{"formula": "CuAlBr4 (copper(I) tetrabromoaluminate)", "sg": "No. 82", "xc": "LAK", "remark": "doubtful: it includes the strain energy of another functional's geometry", "energy of formation [eV/atom]": -1.2}
{"formula": "CrHgO2", "sg": "No. 166", "xc": "r2SCAN", "energy of formation [eV/atom]": -1.6}
{"formula": "Ga2AlB2As5", "sg": "No. 160", "case": "R3m-ordered, unlike-pair fraction 30%", "xc": "r2SCAN", "energy of formation [eV/atom]": -0.1}
{"formula": "SrCuV2F11", "sg": "No. 87", "xc": "PBE+U", "energy of formation [eV/atom]": -2.9}